Formula  Case  Functional  Remark  Isotropic ⁷³Ge hyperfine coupling a [MHz]  Axial ⁷³Ge hyperfine coupling b (A∥ = a + 2b) [MHz]
Ge (germanium)  Sn(Ge)–H(i) complex, at the measured lattice, charge 0, spin 1/2, about C3v symmetry, nucleus: Ge with 4 Ge at 2.45 to 2.46 Å, 9.14 Å from the atom with the most spin, mean of 3 alike  PBEsol on HSE06 geometries  this charge is never the stable one; not a gapped ground state in this method; sensitive to the k-mesh; the isotropic part lacks core polarization  -1.13  -0.05